First-principles data

Formula  Symmetry  Functional  Remark  Result
ZrCl4  P2/c  optB88-vdW//rev-vdW-DF2  not checked against measurements; has imaginary modes  ΔH_f(298 K) from Zr(s) and Cl2(g, 1 bar), harmonic approximation -2.058 eV/atom
anti-NiAs-type MoH  -  r2SCAN+rVV10//rev-vdW-DF2  not checked against measurements  ΔH_f(298 K) from Mo(s) and H2(g, 1 bar), harmonic approximation -0.019 eV/atom
Ni5P4  P63mc  rev-vdW-DF2  not checked against measurements  ΔH_f(298 K) from Ni(s) and P(s, black), harmonic approximation -0.489 eV/atom
Zr3Al2  P42/mnm  optB88-vdW//rev-vdW-DF2  -  harmonic formation enthalpy at 298 K -0.399 eV/atom